{"formula": "NH₂/H-terminated Si(100)-(2×1) (one of each per dimer, all NH₂ on the same side of the dimer row)", "case": "band of the antisymmetric C-H stretch of CH3 bonded to N (the lower in wavenumber of 2 such; 3 modes per cell) at the reacting site after the step N-H* + Hf(NEtMe)4 → N-Hf(NEtMe)3* + HNEtMe, in-plane cell area of 1.2 nm²", "xc": "rev-vdW-DF2", "remark": "the product may have lower forms", "mean bond length ⟨r⟩ of the stretching bonds [Å]": 1.111}
{"formula": "polar Pca21 HfO₂ containing 6.25 Sr atoms per 100 cation sites and 3.12 compensating vacancies per 100 O sites (dopants successively filling adjacent cation sheets normal to [001])", "case": "Hf₃₀Sr₂O₆₂ cell relaxed to zero stress, P reversal in 32 f.u., lowest-energy path obtained with no constraints imposed", "xc": "HSE06 on r²SCAN+rVV10 geometries", "remark": "not checked against measurements", "polarization switching barrier [meV per formula unit]": 51.7}